First-principles data

α-gallium oxide (#167), P<sub>Ga</sub>, uncharged by PBEsol -> distance between P and its 3 nearest O neighbours 1.72 Å, longitudinal force constant Φ<sub>L</sub>(P–O) for the 3 O atoms nearest to P 7.0 eV/Å², distance from P to each of its 4th through 6th closest O neighbors 2.47 Å, P–O stretching force constant for the 4th to 6th nearest O atoms 0.8 eV/Å²